First-principles data

[r2SCAN+rVV10] Fe₂B(001) on a ZnSiN₂(010) substrate (remark: this method failed a lab check: work of separation): ideal work of separation (W_sep) = 3.17 J/m^2
[r2SCAN+rVV10 with HSE06 band edges] SrTe(100)/MoSe₂(0001) stack: VBM of the film relative to the substrate = 0.55 eV, CBM of the film relative to the substrate = 1.35 eV
[r2SCAN+rVV10 with HSE06 band edges] P42/mnm MnO2(100) on Fm-3m CaS(100): VBM of the film relative to the substrate = -1.12 eV, CBM of the film relative to the substrate = -2.74 eV
[dielectric-dependent PBE0] interface between Si₀.₉Nb₀.₁O₂.₀₅ and 4H-SiC (remark: a learned potential made the glass): calculated dielectric film band gap (Eg) = 8.611 eV
[r2SCAN+rVV10 with HSE06 band edges] cubic CdSe(110)/ScVO₄(100) stack: VBM of the film relative to the substrate = 2.57 eV, CBM of the film relative to the substrate = -0.18 eV
[r2SCAN] TiCu2Al on CdS(000-1): interface energy per unit area = -0.06 J/m^2
[r2SCAN+rVV10] TiAl(101) on B-ended AlB2(10−14) (aluminium diboride structure): interfacial spacing d = 1.38 Å
[r2SCAN with HSE06 band edges] Pt/BeTe(001) (remark: this method failed a lab check: a barrier's change between two contacts on one III–V crystal; this method failed a lab check: a barrier's change between two nitrides or other such compounds on Si or Ge): electron injection barrier = 2.10 eV, hole injection barrier = 0.30 eV
[a dielectric-dependent hybrid + SOC] BiLuO₃/SrSn₀.₅Ti₀.₅O₃ heterojunction (substrate: LaScO₃(001)) (remark: this method failed a lab check: barrier for electrons): CBM of the second layer relative to the first layer = 0.154 eV
[r2SCAN] crystalline Zr3MoN4 on amorphous HfSiO4 (remark: a learned potential made the glass; this method failed its lab check): effective workfunction Φ_eff = 3.981 eV
[r2SCAN] Ir/CdTe(001): interface energy per unit area = 1.48 J/m^2
[r2SCAN with hybrid band edges] interface between Si₀.₈Hf₀.₂O₂ and InGaAs₂ (remark: a learned potential made the glass; this method failed its lab check): conduction band offset (insulator minus the semiconductor) = 4.551 eV, valence band offset (barrier for holes from the semiconductor into the insulator) = 3.884 eV